First-principles data

## LiIBr₂ (P6₃/mmc)
SCAN results
E_f: -1.04 eV per atom

## BaPdIn (P-6m2)
HSE06 results
E_f: -0.63 eV per atom

## magnesium indium selenide MgIn₂Se₄ (P4̄2m)
MS2 results
remark: doubtful: it includes the strain energy of another functional's geometry
E_f: -0.79 eV per atom

## ZrSnC2 (P3m1)
RPA@r²SCAN results
E_f: 0.20 eV per atom

## CuNi3In4 (Im-3m)
LDA results
E_f: -0.10 eV per atom

## yttrium molybdenum oxide Y₃MoO₆ (R3̄)
HSE06 results
E_f: -3.22 eV per atom

## intermetallic LaRh₂Pt₃ (Cmmm)
HSE06 results
E_f: -0.72 eV per atom

## CdLi₂GeS₂Se₂ (C2)
r²SCAN results
E_f: -0.95 eV per atom

## Na2CdZn3AlGaS8 (P1)
r²SCAN results
E_f: -1.10 eV per atom

## Au2ZnGeS3Te (Cm)
WC results
remark: doubtful: it includes the strain energy of another functional's geometry
E_f: -0.17 eV per atom

## Ag₂Tl₂Rb₃CsTe₄ (Pm)
PBEsol results
E_f: -0.59 eV per atom

## intermetallic MgY₂Cd (P4mm)
vdW-DF results
remark: doubtful: it includes the strain energy of another functional's geometry
E_f: -0.16 eV per atom

## rhodium nickel copper silicide RhNiCuSi (F4̄3m)
PET-OMat-S (machine-learned potential) results
E_f: -0.40 eV per atom

## intermetallic LaSrMgIn (F4̄3m)
BEEF-vdW results
E_f: -0.29 eV per atom

## Au4Al (Cmmm)
r²SCAN+D4+SOC results
E_f: -0.18 eV per atom

## BiAsSe₃ (R3m)
BLYP+D3(BJ) results
E_f: -0.27 eV per atom